compound & system & method & remark & result \\
\hline
bare AlN(10-10) & surface Al atom (bonded to H and 3 N; 0.1 Å above the adsorbate-free surface's top heavy atom) beside reacted GeH4 (split into GeH3 (on N) and H (on Al)), coverage 1.08 per nm² & r²SCAN ΔSCF on r²SCAN+rVV10 geometries & its lab check passed, but had no case like this; its calibration, in a metal, may not carry over; other products may be lower & core-level Al 2p3/2 binding energy (from the vacuum level of the adsorbate-free surface, calibrated to one measured line) 77.95 eV \\
hydroxylated α-Al$_{2}$O$_{3}$(1$\bar{1}$02) substrate with 4.1 × 10¹⁴ terminal and 4.1 × 10¹⁴ bridging OH groups per cm² & surface Al atom (bonded to 5 O, and to Cl of the adsorbate; 1.6 Å below the adsorbate-free surface's top heavy atom) beside reacted HCl (split into Cl (on Al) and H (on O)), surface coverage 0.82 nm⁻² & HSE06 ΔSCF on r²SCAN+rVV10 geometries & its lab check passed, but had no case like this; its calibration, in a metal, may not carry over; other products may be lower & core-level Al 2p3/2 binding energy (from the vacuum level of the adsorbate-free surface, calibrated to one measured line) 79.35 eV \\
amorphous InGaZnO$_{4}$ with 6.9 OH groups/nm² & Al atom (in C2H5Al; bonded to C, and to 3 O of the surface) of the adsorbed product of the step O-H* + O-AlEt2* → (O)2AlEt* + C2H6 (earlier: AlEt3 monomer binds at O-H and loses Et as C2H6), surface coverage 0.86 nm⁻² & r²SCAN ΔSCF on r²SCAN+rVV10 geometries & its lab check passed, but had no case like this; one small patch, and a learned potential made the glass; the surface is metastable, as it has a lower form; its calibration, in a metal, may not carry over; the product may have lower forms & core-level Al 2p3/2 binding energy (from the vacuum level of the adsorbate-free surface, calibrated to one measured line) 78.00 eV \\
F-terminated amorphous HfO$_{2}$ (6.7 F nm⁻²) & Al atom (bonded to 3 C, and to O of the surface) of intact adsorbed AlEt3, surface coverage 0.84 nm⁻² & PBEsol ΔSCF on r²SCAN+rVV10 geometries & its lab check passed, but had no case like this; one small patch, and a learned potential made the glass; the surface is metastable, as it has a lower form; its calibration, in a metal, may not carry over & core-level Al 2p3/2 binding energy (from the vacuum level of the adsorbate-free surface, calibrated to one measured line) 78.00 eV \\
Si(100)-(2×1) with two Cl atoms per dimer, one at each end & Al atom (in CH4Al; bonded to H and C, and to 2 Cl of the surface) of reacted AlHMe2 (split into CH4AlCl (with Cl from the slab, on Cl) and CH3 (on Si)), surface coverage 0.85 nm⁻² & HSE06 ΔSCF on r²SCAN+rVV10 geometries & its lab check passed, but had no case like this; its calibration, in a metal, may not carry over; other products may be lower & core-level Al 2p3/2 binding energy (from the vacuum level of the adsorbate-free surface, calibrated to one measured line) 78.85 eV \\
clean Al(111) & surface Al atom (bonded to 6 Al, and to N of the adsorbate; 0.4 Å above the adsorbate-free surface's top heavy atom; one of 3 alike) beside reacted Sn(NMe2)4 (split into C6H18N3Sn (on Al) and C2H6N (on Al)), surface coverage 0.91 nm⁻² & RPBE ΔSCF on r²SCAN+rVV10 geometries & its lab check passed, but had no case like this; other products may be lower & core-level Al 2p3/2 binding energy (from the Fermi level, calibrated to one measured line) 72.86 eV; core-level Al 2p3/2 binding-energy shift (relative to the substrate's own line) 0.22 eV \\